First-principles data

SevenNet-l3i5+D3(BJ) (machine-learned potential) predicts that ordered Mo₀.₂₅W₀.₇₅S₂ (#160) (under biaxial strain of -0.75% in the (0001) plane) has a cell volume per atom of 17.1 Å³/atom.
PET-OMat-S (machine-learned potential) predicts that Ti₂Si₃C₅ (#160) has a cell volume per atom of 11.6 Å³/atom.
GGA-PBE predicts that CdSn₂O₅ (cadmium tin oxide) (#63) (under biaxial strain of -4.5% in the (001) plane) has a cell volume per atom of 14.0 Å³/atom.
r²SCAN gives the Mg-Ag compound MgAg₂ (#71) (-0.75% uniaxial deformation along [001]) a cell volume per atom of 17.6 Å³/atom.